DFT results

| Formula | Theory | Remark | Thermochemical reaction threshold ΔE(0 K) [eV] |
|---|---|---|---|
| gas-phase dissociative ionization e⁻ + SiCpCl → SiCp + Cl⁺ + 2 e⁻ | r2SCAN-D4//ωB97X-D3(BJ) | not checked against measurements | 17.49 |
| the gas-phase dissociative ionization e⁻ + GeH3Cl → GeH3⁺ + Cl + 2 e⁻ | ωB97M-V//ωB97X-D3(BJ) | not checked against measurements | 11.99 |
| gas-phase dissociative electron attachment e⁻ + GaMe2(nBu) → GaMe(nBu) + CH3⁻ | ωB97M-V//ωB97X-D3(BJ) | not checked against measurements | 3.19 |
| dissociative ionization of gaseous RuOF2 into RuF2 + O⁺ + 2 e⁻ by electron impact | ωB97M-V//ωB97X-D3(BJ) | not checked against measurements | 17.78 |
| gas-phase EI fragmentation pathway WCl5(SH) + e⁻ → [WCl5]⁺ + SH + 2e⁻ | B2GP-PLYP-D3(BJ)//ωB97X-D3(BJ) | not checked against measurements | 10.07 |
| gas-phase ion-pair production with cation rearrangement (e⁻ + Ge(O)H2 → Ge(O)H⁺ + H⁻ + e⁻) | ωB97M-V//ωB97X-D3(BJ) | not checked against measurements; unsure, as CCSD(T) disagrees | 7.52 |
| dissociative attachment process e + CoOI → I⁻ + CoO in the gas phase | CCSD(T)//ωB97X-D3(BJ) | not checked against measurements | -0.18 |
| dissociative ionization of gaseous RuOBr4 into RuOBr3 + Br⁺ + 2 e⁻ by electron impact | CCSD(T)//ωB97X-D3(BJ) | not checked against measurements; some of this molecule's thresholds have a large triples correction | 12.89 |
| the gas-phase dissociative electron attachment e⁻ + CH2I2 → CHI2 + H⁻ | B2GP-PLYP-D3(BJ)//ωB97X-D3(BJ) | not checked against measurements | 3.51 |
| the gas-phase dissociative ionization e⁻ + TiClI → TiI + Cl⁺ + 2 e⁻ | r2SCAN-D4//ωB97X-D3(BJ) | not checked against measurements | 18.00 |
| the gas-phase ion-pair formation e⁻ + InO → In⁺ + O⁻ + e⁻ | PBE0-D3(BJ)//ωB97X-D3(BJ) | not checked against measurements | 7.75 |
| the gas-phase dissociative electron attachment e⁻ + GeMe2(SiH3) → GeMe(SiH3)⁻ + CH3 | CCSD(T)//ωB97X-D3(BJ) | not checked against measurements | 0.94 |